Computed values

the gas-phase ion-pair formation e⁻ + BH2(NMe3) → BH2⁻ + NMe3⁺ + e⁻ was studied in B2GP-PLYP-D3(BJ)//ωB97X-D3(BJ) (remark: not checked against measurements; a ground state's spin is unsure), where its thermochemical threshold at 0 K equals 9.17 eV.
the gas-phase DI channel e⁻ + ICl₃ → 2e⁻ + ICl₂⁺ + Cl was studied in ωB97M-V//ωB97X-D3(BJ) (remark: not checked against measurements), where its thermochemical threshold at 0 K equals 10.48 eV.
Within r²SCAN, an O atom (bonded to 2 Ga and 1 Zn; 3.58 Å from the defect) at interstitial H (charge -1; as a hydroxyl; nearest metals Zn at 2.7 Å, In at 2.7 Å, Ga at 3.0 Å, Ga at 3.1 Å and In at 3.2 Å) in low-density a-InGaZnO₄ model with ρ = 5.24 g·cm⁻³ (remark: such values missed their lab check; a learned potential made the glass; metals trap two of the electrons, and in HSE06 such forms are almost never as stable as charge +1; includes a lasting rearrangement of the glass) is found to have a ¹⁷O quadrupolar coupling constant C_Q of 4.55 MHz and an EFG tensor asymmetry of 0.73.
Substitutional Y on the Hf site (Y_Hf) in m-hafnium oxide (charge 0, spin 1/2, about C1 symmetry, nucleus: O with 3 Hf at 2.05 to 2.16 Å, 2.62 Å from the atom with the most spin) was studied in HSE (remark: a lower, rearranged state exists), where its atomic p spin population ρ_p (PAW sphere) equals 0.076 electrons.
one Y atom on free-standing monolayer h-BN with a single N vacancy (at the transition state for passing through) was studied in r2SCAN+rVV10 (remark: a lower path may be missing), where its structural deformation energy of the sheet equals 11.33 eV.
Within r²SCAN, substitutional Na on the Al site (Na_Al) in TiAl₃ (titanium trialuminide) in I4/mmm (most stable of the symmetry-inequivalent sites) (remark: not checked against measurements) is found to have a solution energy of Na relative to bulk Na and bulk Al of 2.67 eV.
Within HISS, P on O's site in MgO in Fm-3m (net spin 1 μB at charge 0 and 0 μB at charge -1) is found to have a mass-weighted atomic displacement between the relaxed 0 and -1 charge states of 1.33 amu^½ Å and a largest atomic displacement between the 0 and -1 charge states of 0.08 Å.
The ligand transfer F* + BCl3 → Cl* + BFCl2, which hands Cl to a top Al atom (originally bonded to 6 F; already with 1 Cl in place of as many F) on α-AlF₃(011̄2) at the hexacoordinated surface site (1.92 nm² surface cell) was studied in r2SCAN+rVV10 (remark: not checked against measurements), where its adsorption energy of the reactant in the initial state, negative when bound equals -1.05 eV.
Within r2SCAN+rVV10, SiMe2(NMe2)2 adsorbed on bare anatase TiO2(101) (coverage 0.86 per nm², intact) is found to have a minimum N-Ti distance between adsorbate N and surface Ti of 2.42 Å, a largest change in silicon-nitrogen bond length on adsorption of 0.095 Å, a largest change in carbon-nitrogen bond length on adsorption of 0.045 Å and a largest change in silicon-carbon bond length on adsorption of -0.016 Å.
Within r2SCAN+rVV10, the reaction NH3(g) + H* → NH2* + H2(g) (exchange with a surface group; the molecule's H atom bonds to the surface group's H atom, and the rest of the molecule stays on the surface) at a surface Al atom on H-covered AlN(0001) (H on three top atoms in four, 1.00 nm² cell) is found to have a d(H–H) at the TS (bond formed) of 0.77 Å, a TS bond length of the N–H bond that is cleaved of 2.19 Å, a TS bond length of the Al–H bond that is cleaved of 2.03 Å and a lower bound on the magnitude of the imaginary frequency at the transition state of 135 1/cm.
Within CCSD(T)//ωB97X-D3(BJ), the dissociation of an isolated CF₃CH₂OH molecule into OCH₂CF₃ and H⁻ upon capture of a free electron (parent molecule: 2,2,2-trifluoroethanol) (remark: not checked against measurements) is found to have a thermochemical threshold at 0 K of 3.83 eV.
the surface reaction CH₃C_ads → CH₂C_ads + H_ads on Ti₅Si₃(0001), Si/Ti termination was studied in harmonic transition-state theory on RPBE//rev-vdW-DF2 (remark: the program warned about an electronic state; its magnetic state may differ from rev-vdW-DF2's; the barrier may be too low, as DFT didn't follow the whole path), where its log10 of the rate constant of the forward reaction in s⁻¹ at 200 °C equals 5.3, its log10 of the rate constant of the forward reaction in s⁻¹ at 300 °C equals 6.7 and its log10 of the rate constant of the forward reaction in s⁻¹ at 400 °C equals 7.6.
The reaction O-H* + SiH2(NEt2)2 → O-SiH(NEt2)2* + H2 (SiH2(NEt2)2 = bis(diethylamino)silane) on a-SiO₂ with a surface OH coverage of 4.1 per nm² (1.45 nm² supercell) was studied in rev-vdW-DF2//r2SCAN+rVV10 (remark: r2SCAN+rVV10 missed its lab check on barriers; one patch of a glass that a learned potential made; the slab has a lower form), where its E_TS − E(separated reactants) equals 0.25 eV.
Within RPBE on r2SCAN geometries, Al-for-Ti substitution in amorphous TiSi (site-averaged) (remark: not checked against measurements; a learned potential made the glass; some hops end in hardly any well; some hops differ from the host atom's; sites were chosen for an easy hop of the host's atom) is found to have a vacancy-mechanism activation energy referenced to Ti self-diffusion, ΔE_m − E_b with E_b positive for attraction of -0.55 eV.
Within PBE0-D3(BJ)//ωB97X-D3(BJ), the gas-phase DI channel e⁻ + H₂CS → 2e⁻ + HCS⁺ + H (remark: not checked against measurements) is found to have a thermochemical threshold at 0 K of 11.62 eV.
Within r2SCAN+rVV10//rev-vdW-DF2, CH₃CH₂CHC* → CH₃CHCHC* + H* on Rh(211) (remark: not checked against measurements; the slab's lower magnetic state isn't used) is found to have a surface reaction energy ΔE, each adsorbate in its own cell of -0.54 eV.
Within PBE0-D3(BJ)//ωB97X-D3(BJ), dissociative electron attachment to gas-phase InF(NH₂)₂ producing InF(NH₂)⁻ and NH₂ (remark: not checked against measurements) is found to have a thermochemical threshold at 0 K of 0.55 eV.
cleavage of the InH₃–C₂H₄ bond in gas-phase InH₃(C₂H₄) was studied in r2SCAN-D4//ωB97X-D3(BJ) (remark: not checked against measurements), where its bond cleavage energy at 0 K equals 0.38 eV.
Within detailed balance with unit sticking on rev-vdW-DF2, CH₃CHCH₂ adsorbate on IrSi(011) with Si termination, indexed with axes b < a < c (remark: this method missed its lab check on binding energies) is found to have a desorption rate constant at 200 °C, log10(k/s⁻¹) of 6.3, a desorption rate constant at 300 °C, log10(k/s⁻¹) of 8.3 and a desorption rate constant at 400 °C, log10(k/s⁻¹) of 9.7.
wurtzite AlN with Zn on 12.5% of the cation sites and compensating vacancies on 4.17% of the N sites (stress-free, one quasi-random Al42Zn6N46 cell, uniform polarization reversal through the layered hexagonal structure) was studied in GGA-PBEsol (remark: not checked against measurements), where its energy barrier to polarisation reversal, ΔE_b equals 179.2 meV per formula unit and its total energy change on polarization reversal with the dopant configuration frozen equals 19.7 meV per formula unit.
Within r2SCAN+rVV10, MeSH adsorbed on bare NiAl(110) (undissociated, 1.08 molecules/nm²) is found to have a minimum S-Ni distance between adsorbate S and surface Ni of 2.24 Å, a largest change in sulfur-hydrogen bond length on adsorption of 0.009 Å, a largest change in sulfur-carbon bond length on adsorption of 0.006 Å and a largest change in carbon-hydrogen bond length on adsorption of 0.002 Å.
Within DD-RSH-CAM, a Ru interstitial (Ruᵢ) in cubic yttrium oxide in Ia3̄ (remark: a lower state may be missing; less sure for a partly filled d or f shell; a charge may not be stable; the carriers may be the host's own; the host's gap may be too wide; this method missed its lab check) is found to have a (4+/5+) transition level above the valence band of 0.96 eV and a (4+/5+) transition level below the conduction band of 6.12 eV.
Be on Zn's site at the coherent twin boundary on (111) in ZnTe (zinc telluride) in F4̄3m (rotational twin, charge state 0) was studied in HSE06 on r2SCAN geometries (remark: not checked against measurements), where its segregation energy at the site closest to the fault plane (negative = bound) equals 0.016 eV and its minimum segregation energy among sites near the fault, negative if attractive equals -0.001 eV.
the bimolecular gas-phase exchange WCl₅ + SiH₂I₂ → WCl₄I + SiH₂ClI was studied in CCSD(T)//ωB97X-D3(BJ) (remark: not checked against measurements; strong spin-orbit coupling is left out), where its reaction enthalpy ΔH_r (298 K) equals -22.7 kJ mol⁻¹.